DFT results

RaAg<sub>2</sub>SnS<sub>4</sub> [P3<sub>1</sub>21]
functional: DD-r2SCANH with spin-orbit coupling
calculated electronic band gap: 2.33 eV

Cs<sub>2</sub>Rb<sub>2</sub>PdTe<sub>2</sub>Cl<sub>2</sub> [Cmmm]
functional: DD-r2SCANH with spin-orbit coupling
calculated electronic band gap: 1.80 eV

LiAlTe<sub>2</sub> [I-42d]
functional: DFT-HSE06
calculated electronic band gap: 3.08 eV

hexagonal perovskite Ba<sub>5</sub>Ta<sub>4</sub>O<sub>15</sub>
functional: DFT-HSE06
calculated electronic band gap: 4.55 eV
experiment: band gap = 3.9 eV (layered perovskite type, powder)

Cu<sub>2</sub>CdAl<sub>3</sub>PS<sub>5</sub> [P-4]
functional: DFT-HSE06
calculated electronic band gap: 2.60 eV

orthorhombic LaInO3 [Pnma]
functional: TASK
calculated electronic band gap: 4.47 eV

Ni<sub>2</sub>CuGe<sub>3</sub> [P6<sub>3</sub>/mcm]
functional: DFT-HSE06
calculated electronic band gap: 0.00 eV

SF<sub>6</sub> [P-3m1]
functional: DFT-HSE06
calculated electronic band gap: 9.19 eV